Calculated properties

TiVRuSn (F-43m) was studied in LDA, where its total magnetic moment per atom equals 0.70 μB per atom. Within PBEsol, Ca3Ni2O6 (I4/mmm) is found to have a total magnetic moment per atom of 0.15 μB per atom. a (101)-oriented TiAu2 surface (I4/mmm) (9.5 Å thick film) was studied in r2SCAN+D3(BJ)-ATM, where its total magnetic moment per atom equals 0.32 μB per atom. The (001) surface of V4Rh4Co (I4/mmm) (5.5 Å film) was studied in r2SCAN+rVV10, where its total magnetic moment per atom equals 0.72 μB per atom. a (100)-oriented DyIr2Si2 surface (I4/mmm) (4.0 Å thick film) was studied in PBEsol, where its total magnetic moment per atom equals 0.92 μB per atom. Within PBEsol, a (100)-oriented ThCr2Si2-type TbFe2Ge2 surface (I4/mmm) (4.0 Å thick film) is found to have a total magnetic moment per atom of 1.73 μB per atom. WFePt2 (P4/mmm) was studied in HSE06, where its total magnetic moment per atom equals 0.89 μB per atom. a (100)-oriented FePdNi3 surface (P-1) (8.2 Å thick film) was studied in HSE06, where its total magnetic moment per atom equals 1.27 μB per atom. Within LDA, TiCo2Al2 (R3m) is found to have a total magnetic moment per atom of 0.09 μB per atom. MgSnCoF6 (P312) was studied in HISS, where its total magnetic moment per atom equals 0.33 μB per atom. Within HISS, Fe2Co3Si3 (Amm2) is found to have a total magnetic moment per atom of 0.96 μB per atom. HfMnIrRh (F-43m) was studied in PBEsol, where its total magnetic moment per atom equals 1.19 μB per atom. Within HSEsol, a nanosheet of NbFeS5 (P21/m) (2-layer) (remark: doubtful: the cells may be in different spin or electronic states, so their differences needn't come from the stated change) is found to have a total magnetic moment per atom of 0.23 μB per atom. Within r2SCAN, Rh4Ni3Sn (I4/mmm) (remark: doubtful) is found to have a total magnetic moment per atom of 0.61 μB per atom. BaMn3As3 (P63/m) was studied in r2SCAN (remark: doubtful: it relaxed to a cell whose proportions differ from the given one's by over 8%), where its total magnetic moment per atom equals 1.69 μB per atom. a (010)-oriented K2AuCoO4 surface (Amm2) (6.6 Å thick film) was studied in HSE06, where its total magnetic moment per atom equals 0.25 μB per atom.